With rev-vdW-DF2, we obtain for Al(Me-amd)(CH3) adsorbed on Ru(10-11) (Me-amd: N,N'-dimethylacetamidinate) a net Bader charge of the adsorbate of 0.39 e, a ΔΦ (after minus before adsorption) at one adsorbate per 0.93 nm² of -1.12 eV and a largest harmonic frequency of the adsorbed species of 3029 cm-1.
Calculations on CH3CH2CHC on the (111) surface of rhodium with rev-vdW-DF2 yield a net Bader charge of the adsorbate of -0.26 e, a ΔΦ (after minus before adsorption) at one adsorbate per 1.01 nm² of -0.59 eV and a largest harmonic frequency of the adsorbed species of 3017 cm-1.
Calculations on NO adsorption on Si(100)-2×1 with a single Cl on each atom of every dimer (coverage 0.85 × 10¹⁴ cm⁻², molecular state) with r²SCAN+rVV10 (remark: the gap nearly closes, so it's sensitive to the cell and method; at best metastable, as a reacted form is lower in r2SCAN+rVV10) yield a net Bader charge of the adsorbate of 0.00 e, an adsorption-induced change in vacuum level, ΔE_vac of -0.04 eV and a modulus of the adsorbate's Hirshfeld-projected spin magnetic moment of 0.98 Bohr magnetons.
Calculations on acetic acid adsorbed on hydroxylated wurtzite ZnO(10-10), with 3.0 terminal OH, 3.0 bridging OH and 3.0 H2O per nm² (coverage 0.75 × 10¹⁴ cm⁻², molecular state) with r²SCAN+rVV10 (remark: at best metastable, as a reacted form is lower in r2SCAN+rVV10) yield a net Bader charge of the adsorbate of -0.04 e and an adsorption-induced change in vacuum level, ΔE_vac of -0.07 eV.
Calculations on HCOOH adsorbed on Mo(110) in the presence of 1.7 preadsorbed ethylbenzene molecules per nm² (1.75 nm² cell, PhEt: ethylbenzene) with rev-vdW-DF2 (remark: the search may have missed a lower arrangement of the layer) yield a net Bader charge of the adsorbate of -1.06 e, a work function shift upon adsorption of -0.08 eV and a largest harmonic frequency of the adsorbed species of 3478 cm-1.
Calculations on TMG on clean W(110) (coverage 0.88 × 10¹⁴ cm⁻², molecular state) with r²SCAN+rVV10 (remark: at best metastable, as a reacted form is lower in r2SCAN+rVV10) yield a net Bader charge of the adsorbate of -0.47 e and a Δφ upon adsorption of -0.60 eV.
Calculations on adsorbed MoF6 on unpassivated Ge(100) with a p(2×2) buckled-dimer reconstruction (coverage 0.78 × 10¹⁴ cm⁻², molecular state) with r²SCAN+rVV10 (remark: partly dissociated, with a bond stretched by over 18%; the gap nearly closes, so it's sensitive to the cell and method) yield a net Bader charge of the adsorbate of -1.25 e, an adsorption-induced change in vacuum level, ΔE_vac of 0.88 eV and a modulus of the adsorbate's Hirshfeld-projected spin magnetic moment of 1.54 Bohr magnetons.
With rev-vdW-DF2, we obtain for Al(CH3)2* on Al-terminated RuAl(100) a net Bader charge of the adsorbate of 0.36 e, a ΔΦ (after minus before adsorption) at one adsorbate per 1.07 nm² of -0.01 eV and a largest harmonic frequency of the adsorbed species of 2990 cm-1.
With rev-vdW-DF2, we obtain for cyclic CCHCHCHCH adsorbed on the Ir(211) surface a net Bader charge of the adsorbate of -0.30 e, a ΔΦ (after minus before adsorption) at one adsorbate per 1.09 nm² of -0.70 eV and a largest harmonic frequency of the adsorbed species of 3068 cm-1.
Calculations on atomic H adsorbed on Ni/Si-terminated NiSi(111) precovered with 7.8 Si per nm² (1.16 nm² cell) with rev-vdW-DF2 (remark: the surface itself rearranges) yield a net Bader charge of the adsorbate of -0.62 e, a work function shift upon adsorption of -0.11 eV and a largest harmonic frequency of the adsorbed species of 2028 cm-1.
Calculations on SF4 adsorbed on the amorphous HfO2 surface carrying 6.7 OH per square nanometre (coverage 0.84 × 10¹⁴ cm⁻², molecular state) with r²SCAN+rVV10 (remark: one small patch, and a learned potential made the glass) yield a net Bader charge of the adsorbate of -0.13 e and an adsorption-induced change in vacuum level, ΔE_vac of 0.02 eV.
Calculations on AlMe3 adsorbed on bare rutile GeO2(110) (coverage 0.93 × 10¹⁴ cm⁻², molecular state) with r²SCAN+rVV10 (remark: the gap nearly closes, so it's sensitive to the cell and method; at best metastable, as a reacted form is lower in r2SCAN+rVV10) yield a net Bader charge of the adsorbate of 0.14 e and an adsorption-induced change in vacuum level, ΔE_vac of 0.30 eV.